DFT results

r2SCAN+rVV10 gives an m-Hf0.5Zr0.5O2 (011) slab in vacuum (P21/c, 8 cation layers) (Hf and Zr alternating plane by plane, 1 surface O swapped for 2 Cl apiece on each side of a cell of area 38 Å²) (remark: not checked against measurements) a mean bond length of Cl bound to 1 cation (at the face with the lower vacuum level) of 2.34 Å, a mean Bader charge of Cl bound to 1 cation (at the face with the lower vacuum level) of -0.63 e, a mean bond length of Cl bound to 2 cations (at the face with the lower vacuum level) of 2.68 Å, a mean Bader charge of Cl bound to 2 cations (at the face with the lower vacuum level) of -0.67 e, a mean bond length of O bound to 3 cations (at the face with the lower vacuum level) of 2.10 Å and a mean Bader charge of O bound to 3 cations (at the face with the lower vacuum level) of -1.30 e.